First-principles data

Si hopping along O-Si⁴⁺-O at a Si(110)/SiO2 interface, model D (around 25: Si-O-Si 141° and 127°) at -0.1% strain by HSE06 -> formation energy referenced to the atom in crystalline Si 3.41 eV, total-energy change for the migration step 0.770 eV, migration barrier E<sub>m</sub> 3.06 eV
P substituting for Si in plane 5 (site 1, 4 Si neighbors) at the a-Ti<sub>0.33</sub>Si<sub>0.67</sub>/Si interface, sample 1 by r2SCAN (VASP, unrelaxed, cells: 4) -> energy change on segregation from the bulk -0.56 eV, ΔSBH for electrons -1.163 eV
Sn substituting for Si in plane 5 (site 1, 4 Si neighbors) at the a-Mo<sub>0.33</sub>Si<sub>0.67</sub>/Si interface, sample 2 by HSE06 with spin–orbit coupling -> energy change on segregation from the bulk 0.11 eV, ΔSBH for electrons -0.016 eV
a Σ3 twist (110) grain boundary in Mo with N in hole 2 by r2SCAN (our DFT code, on a learned potential's structure, mesh ang: 32) -> E<sub>seg</sub> per defect -1.31 eV
oxygen on a monolayer of Ir on Rh(111) by the mean of r2SCAN and BEEF-vdW (remark: may be unconverged) -> change in surface work function upon adsorption of 1/4 ML 0.27 eV
Σ5(310) cobalt grain boundary with sulfur occupying interstitial position 1 by r2SCAN (our DFT code, lead ang: 30, mesh ang: 32, transmission mesh ang: 130) -> specific GB resistivity γ 1.227 fΩ m²
(10-12) grain boundary in ruthenium doped interstitially with oxygen at position 1 by LDA (VASP, on a learned potential's structure, mesh ang: 32) -> E<sub>seg</sub> per defect -2.14 eV, γ<sub>GB</sub> -0.94 J/m²
Ga-doped a-Ti<sub>0.50</sub>(Si,Ge)0.50/Si<sub>0.5</sub>Ge<sub>0.5</sub> contact sample 3 (dopant on Si site 2, plane 2, coordination: 2 Ge + 2 Si) by r2SCAN (VASP, relaxed) -> energy change on segregation from the bulk -0.43 eV, ΔSBH for electrons 0.190 eV, volume increase due to the dopant -4.84 Å3
(21-30) grain boundary in ruthenium doped interstitially with sulfur at position 1 by r²SCAN -> excess volume per unit area 0.578 angstrom, specific GB resistivity γ 0.871 fΩ m²
a (21-30) grain boundary in Ru, second form by LDA (CP2K, unrelaxed, basis: double-ζ polarised, mesh ang: 28, reach ang: 12, transmission mesh ang: 130) -> specific GB resistivity γ 1.053 fΩ m²
chemisorbed oxygen on Ti(0001) dosed at 300 K with 1000 L of O<sub>2</sub> by r2SCAN (VASP) -> adsorption energy E<sub>ads</sub> of the final O adatoms -4.74 eV, average adsorption energy per O atom -5.74 eV
Σ5(310) GB in Cu with C substituted at the compressed site by r2SCAN (CP2K, on a learned potential's structure) -> specific GB resistivity γ 0.703 fΩ m²